First-principles data

tin sulfide (SnS2) (space group Fd-3m, #227) by BEEF-vdW -> theoretical largest gap near EF 1.327 eV, theoretical gap between the highest occupied and lowest unoccupied levels 1.327 eV [experiment: SnS2 (P-3m1): band gap = 2.28 eV (single crystal, 300 K, indirect, XPS and IPES)]
scheelite-type HfGeO4, vanadium substituting for Ge, substituted fraction x = 1/4 by hybrid DFT (HSE06) -> theoretical gap between the highest occupied and lowest unoccupied levels 2.939 eV, net μ_spin per cell 1 μ_B, maximum local spin moment 0.805 μ_B
CuMn2InSe4 (space group I-42m), neutral Mn-on-Se antisite, 32-atom cell, from the pure elements by DFT (PBEsol) -> formation enthalpy 3.7 eV
intermetallic SrMg6In6 (space group C2/m, #12), V_Mg[0] (site 2 of 3), relative to the pure elements, supercell of 26 atoms by DFT (PBEsol) (remark: doubtful) -> formation enthalpy 0.7 eV
intermetallic RuPt6Pd (space group P4/mmm, #123), V_Pt[0] (next to 2 Pd, 8 Pt and 2 Ru), relative to the pure elements, supercell of 32 atoms by r²SCAN+SOC (remark: doubtful: it includes the strain energy of another functional's geometry) -> formation enthalpy 1.2 eV
potassium molybdenum selenide (K3MoSe4) (space group I-43m, #217) by DFT (r2SCAN) -> near-Fermi-level density of states (DOS, window half-width ≈ 0.4 eV) 0.307 states/eV per atom, spin polarization ratio near the Fermi energy 95.64 %, maximum local spin moment 0.856 μ_B
Y2CuAl7 (space group P4mm), neutral Al vacancy (site 2 of 5), 30-atom cell, from the pure elements by DFT (LDA) (remark: doubtful: it includes the strain energy of another functional's geometry) -> formation enthalpy 0.5 eV
intermetallic Ba3Ca (space group P4/mmm, #123), (110) face, 10.1-Å-thick slab by optB88-vdW (remark: doubtful: it includes the strain energy of another functional's geometry) -> surface energy 0.4 J/m²
intermetallic Au4Cu (space group I4/mmm, #139), (101) face, 11.3-Å-thick slab by DFT (PBEsol) -> surface energy 1.3 J/m² [experiment: Cu0.2Au0.8 (alloy): mean surface energy = 1.14 J/m² (1123 K)]
SbS (space group P-3m1, #164), Sn_Sb (site 2 of 3), substituted fraction x = 1/24 by optB86b-vdW (remark: doubtful: it includes the strain energy of another functional's geometry) -> substitution energy E_sub -0.4 eV
sodium gallium bromide (NaGaBr4) (space group Pnma, #62) by DFT (LDA) -> theoretical largest gap near EF 3.285 eV, theoretical gap between the highest occupied and lowest unoccupied levels 3.285 eV
Mg6CrWN8 (space group Cm) by DFT (r2SCAN) -> volume 12 A^3/atom
intermetallic Sc3RuCo2Sn3 (space group P-62m, #189) by DFT (PBEsol) -> near-Fermi-level density of states (DOS, window half-width ≈ 0.4 eV) 0.741 states/eV per atom, spin polarization ratio near the Fermi energy -8.12 %, maximum local spin moment 0.326 μ_B
intermetallic TiNb2Mo6 (space group P-1, #2), (001) face, 15.1-Å-thick slab by r²SCAN+SOC -> work function φ 4.0 eV
intermetallic La2IrPd (space group Fm-3m, #225), (110) face, 7.6-Å-thick slab by DFT (PBEsol) -> surface energy 1.0 J/m²
Sn2Ge3Si7 (space group Pm, #6), V_Si[0] (site 1 of 7), relative to the pure elements, supercell of 24 atoms by DFT (PBEsol) (remark: doubtful) -> formation enthalpy 1.7 eV